{"compound": "Lu₅NaS₈", "space_group": "C2/m, monoclinic", "method": "HSE06", "calculated bandgap [eV]": 2.36}
{"compound": "KRbO₂", "space_group": "Imm2, orthorhombic", "method": "an optimally tuned hybrid with spin-orbit coupling", "calculated bandgap [eV]": 5.67}
{"compound": "WPb₂BaO₆", "space_group": "R3̄, rhombohedral", "method": "HSEsol", "calculated bandgap [eV]": 3.34}
{"compound": "Na2AuBi", "space_group": "P63/mmc", "method": "r²SCAN", "calculated bandgap [eV]": 0.00}
{"compound": "TiZnLi₂O₄", "space_group": "P4/nmm, tetragonal", "method": "HSE06", "calculated bandgap [eV]": 2.95}
{"compound": "ZnMn₂As₂", "space_group": "Cm, monoclinic", "method": "r²SCAN+rVV10", "calculated bandgap [eV]": 0.25}
{"compound": "NbSiCl₈", "space_group": "C2/m, monoclinic", "method": "DD-r²SCANH with spin-orbit coupling", "calculated bandgap [eV]": 3.53}
{"compound": "Ti₃La₂O₉", "space_group": "P4/mmm, tetragonal", "method": "r²SCAN+U", "calculated bandgap [eV]": 2.72}